With PBEsol, we obtain for the neutral Ga vacancy (V_{Ga}) (site 2 of 6) in Ga6Al2As3Sb5 (space group Pm) (32-atom host supercell, chemical potentials taken from the elemental phases) (remark: doubtful) a ΔE_f of 2.0 eV.
With HSE06, we obtain for Hg on the Ag site (Hg_{Ag}) in stannite Ag2CdGeSe4 (1/8 substitution) (remark: doubtful: it includes the strain energy of another functional's geometry) a substitution energy of 0.9 eV.
Calculations on Nb3AsTe3 (space group P63/m) with LDA yield a density of states within about 0.4 eV of the Fermi energy of 0.466 states/eV per atom.
With HSE03, we obtain for LaAuSn(11-20) surface (space group P63mc) (9.5 Å thick film) a computed E_g of 0.0 eV.
With r2SCAN+D4, we obtain for the (11-20) surface of KBiTe2 (space group R-3m) (4.5 Å film) an electron affinity χ of 2.8 eV.
With HSE06, we obtain for MgY2Ni (space group P4/mmm) a density of states within about 0.4 eV of the Fermi energy of 0.570 states/eV per atom.
With PET-MAD-S 1.6 (machine-learned potential), we obtain for BaIn(001) surface (space group Cmcm) (5.5 Å thick film) a surface energy σ of 0.4 J m-2.
Calculations on the (100) surface of Hf5N4 (space group I4/m) (3.5 Å film) with r²SCAN yield a computed E_g of 0.0 eV.
Calculations on Ge substituting for O in rock-salt CaO (space group Fm-3m) (3.7% Ge) with PBEsol yield a computed width of the largest electronic gap close to E_F of 1.473 eV and a computed gap between the highest occupied and lowest unoccupied levels of 0.000 eV. In experiments on undoped CaO (NaCl type, Fm-3m), the band gap is 7.0 eV (approximate value).
Calculations on a two-dimensional (2D) nanosheet of ordered WS1.5Te0.5 (space group C2/m) (1 layer thick) with HISS yield a conduction-band effective mass of 0.37 m_0.
Calculations on the neutral In vacancy (V_{In}) (site 1 of 3) in ScIn6AlN8 (space group C2/m) (32-atom host supercell, chemical potentials taken from the elemental phases) with r²SCAN yield a ΔE_f of 5.1 eV.
With PBEsol+U, we obtain for Ti on the Ni site (Ti_{Ni}) in 2H-BaNiO3 (1/6 substitution) a computed width of the largest electronic gap close to E_F of 1.554 eV and a computed gap between the highest occupied and lowest unoccupied levels of 1.554 eV.